Simulation summary

r2SCAN-D4//ωB97X-D3(BJ) predicts that gaseous RhF3 (name: rhodium trifluoride) (remark: not checked against measurements; this method's vertical and adiabatic electronic energies are in an impossible order, so at least one is poor) has a vertical ionisation energy (VIE) of 11.15 eV. CCSD(T)//ωB97X-D3(BJ) predicts that gaseous GaPhCl2 (name: dichloro(phenyl)gallium) (remark: not checked against measurements) has a vertical ionisation energy (VIE) of 9.76 eV, an adiabatic ionisation energy of 9.43 eV, an electron affinity (vertical) of 0.28 eV, an adiabatic electron affinity EA_ad of 1.27 eV and a first VDE of the corresponding monoanion of 2.48 eV.